First-principles data

Compound & System & Functional & Remark & Initial-state O 1s binding-energy shift (relative to its element's mean in the defect-free film) [eV] & Initial-state O 1s binding-energy shift (relative to the same atom without the defect) [eV] \\
\hline
amorphous InGaZnO4 & O atom (bonded to 1 In, 2 Ga and 1 Zn; 2.89 Å from the defect) at an O vacancy (charge 0; the missing O was bonded to 2 In, 1 Ga and 1 Zn; nearest metals In at 1.8 Å, Zn at 1.9 Å, Ga at 2.2 Å, In at 2.7 Å and Zn at 3.2 Å) & r2SCAN & not checked against measurements; a learned potential made the glass; with the core hole its sign may differ & 0.10 & 0.21 \\